Formula  System  Functional  Remark  E(anion, optimized) − E(anion, neutral geometry) [eV]
gaseous Ru(EtCp)  name: (ethylcyclopentadienyl)ruthenium  ωB97M-V//ωB97X-D3(BJ)  a ground state's spin is unsure  -0.01